DFT results

compound, space group, system, theory, remark, result, measured
Ta2WMo, Fm-3m, -, vdW-DF-cx, -, density of states within about 0.2 eV of the Fermi level 0.661 states/eV per atom; mean Fermi velocity 7.225 10⁵ m/s, -
VW, Amm2, on the lattice of TiW, PBEsol, doubtful, density of states within about 0.2 eV of the Fermi level 1.058 states/eV per atom, -
Zr2Ga, I4/mcm, -, r2SCAN, -, density of states within about 0.2 eV of the Fermi level 0.919 states/eV per atom, -
hexagonal NbCd2, P6/mmm, -, HSE06, -, density of states within about 0.2 eV of the Fermi level 0.501 states/eV per atom; mean Fermi velocity 3.423 10⁵ m/s; shear modulus (Hill average) 58.06 GPa; Young's modulus (Hill average) 148.8 GPa; elastic constant C11 184.4 GPa; elastic constant C12 94.09 GPa, -
Cu2ZnSnSeTe3, Cm, +3% biaxial strain in the (001) plane, r²SCAN-L, -, density of states within about 0.2 eV of the Fermi level 0.075 states/eV per atom, -
tetragonal ZrWMo, I4mm, -, r²SCAN-L, -, density of states within about 0.2 eV of the Fermi level 0.734 states/eV per atom; mean Fermi velocity 4.748 10⁵ m/s, -
B2 IrAl, Pm-3m, -, vdW-DF2, -, density of states within about 0.2 eV of the Fermi level 0.416 states/eV per atom; mean Fermi velocity 3.029 10⁵ m/s, -
rhombohedral ordered In0.25Ga0.75Sb0.5As0.5, R3m, -, r2SCAN, -, density of states within about 0.2 eV of the Fermi level 0.022 states/eV per atom, -
orthorhombic LaCoC2, Amm2, -, BEEF-vdW, -, "density of states within about 0.2 eV of the Fermi level 0.393 states/eV per atom; mean Fermi velocity 1.949 10⁵ m/s; Drude plasma energy (mean over directions) 1.737 eV; resistivity times mean free path, ρλ (mean over directions) 35.23 10⁻¹⁶ Ω m²", -
rhombohedral ZnRhF6, R-3, +1.6% biaxial strain in the (0001) plane, PBEsol, -, "density of states within about 0.2 eV of the Fermi level 0.839 states/eV per atom; spin polarisation near the Fermi level -95.41 %; largest spin moment on one atom 0.573 μB; energy relative to the unstrained cell 0.772 meV/atom; mean in-plane stress, positive in tension 0.577 GPa", -
Nb2Au3, Immm, -, HSEsol, -, density of states within about 0.2 eV of the Fermi level 0.551 states/eV per atom, -
monoclinic ordered Hf0.5Ti0.5Se2, C2/m, -, OFR2, -, density of states within about 0.2 eV of the Fermi level 0.117 states/eV per atom, -
tetragonal ZrRh2Au, P4/mmm, -, TM, -, density of states within about 0.2 eV of the Fermi level 0.819 states/eV per atom; mean Fermi velocity 3.137 10⁵ m/s, -
D022 VPt3, -, -, r2SCAN, -, density of states within about 0.2 eV of the Fermi level 0.757 states/eV per atom; mean Fermi velocity 4.006 10⁵ m/s; spin polarisation near the Fermi level 42.56 %; largest spin moment on one atom 1.326 μB, "VPt3 (phase not stated): ordered moment 1 μB (for V, 1.7 K, atomically ordered)"
orthorhombic HgPb2Sn2Te5, Imm2, -, HISS, doubtful: this method may have relaxed the cell to another structure than the given one, density of states within about 0.2 eV of the Fermi level 0.106 states/eV per atom, -
tetragonal CaMgGa3, I-4m2, -, HSE06, -, density of states within about 0.2 eV of the Fermi level 0.195 states/eV per atom, -
monoclinic Ca2N2F, C2/c, -, vdW-DF3-opt2, -, density of states within about 0.2 eV of the Fermi level 0.283 states/eV per atom, -
tetragonal Zn3Cu, I4/mmm, on the lattice of Au3Cu, r²SCAN+SOC, -, density of states within about 0.2 eV of the Fermi level 0.328 states/eV per atom; mean Fermi velocity 10.85 10⁵ m/s, -
orthorhombic NiAu2CuSn2, Immm, +2.25% uniaxial strain along [001], PBEsol, -, "density of states within about 0.2 eV of the Fermi level 0.425 states/eV per atom; energy relative to the unstrained cell 3.289 meV/atom; uniaxial stress, positive in tension 2.760 GPa", -
tetragonal Ba2Zn2As2O, I4/mmm, -, PBEsol, -, density of states within about 0.2 eV of the Fermi level 0.252 states/eV per atom; shear modulus (Hill average) 22.95 GPa; Young's modulus (Hill average) 57.81 GPa; elastic constant C11 82.23 GPa; elastic constant C12 58.10 GPa; elastic constant C13 14.47 GPa, -
tetragonal Pd4Se, P-421c, -, PBEsol, -, density of states within about 0.2 eV of the Fermi level 0.458 states/eV per atom, -
monoclinic NbWS4, C2/m, -, LDA, -, density of states within about 0.2 eV of the Fermi level 0.475 states/eV per atom, -
AgCdBi, C2/m, -, r2SCAN, -, density of states within about 0.2 eV of the Fermi level 0.212 states/eV per atom, -
rhombohedral YNiAgZn, R3m, -, PBEsol, -, density of states within about 0.2 eV of the Fermi level 0.576 states/eV per atom; mean Fermi velocity 5.059 10⁵ m/s; shear modulus (Hill average) 32.14 GPa; Young's modulus (Hill average) 86.13 GPa; elastic constant C11 154.6 GPa; elastic constant C12 85.93 GPa, -
tetragonal WPt2In, P4/mmm, -, HSE12s+SOC, -, density of states within about 0.2 eV of the Fermi level 0.423 states/eV per atom, -
tetragonal Y2ZnIn, P4/mmm, +1.2% uniaxial strain along [001], HISS, -, "density of states within about 0.2 eV of the Fermi level 0.503 states/eV per atom; mean Fermi velocity 5.014 10⁵ m/s; energy relative to the unstrained cell 0.788 meV/atom; uniaxial stress, positive in tension 0.841 GPa", -
rhombohedral vanadium sesquisulfide, R-3c, at 2 GPa, HISS, -, density of states within about 0.2 eV of the Fermi level 0.174 states/eV per atom, -
orthorhombic Cu3RhAl4, Cmmm, -, r2SCAN, -, density of states within about 0.2 eV of the Fermi level 0.197 states/eV per atom, -
trigonal SiGe4C, P3m1, -, LDA+SOC, -, density of states within about 0.2 eV of the Fermi level 0.088 states/eV per atom, -
L12 FePd3, Pm-3m, -, PBEsol, -, density of states within about 0.2 eV of the Fermi level 0.921 states/eV per atom; mean Fermi velocity 2.957 10⁵ m/s; spin polarisation near the Fermi level -48.79 %; largest spin moment on one atom 3.329 μB, "ordered moment 2.86 μB (Cu3Au type, for Fe)"
orthorhombic Sc2Ru3Ga, Cmmm, -, OFR2, -, density of states within about 0.2 eV of the Fermi level 0.881 states/eV per atom, -
orthorhombic AuInPd2, Pmm2, -, LDA, -, density of states within about 0.2 eV of the Fermi level 0.361 states/eV per atom; mean Fermi velocity 6.989 10⁵ m/s, -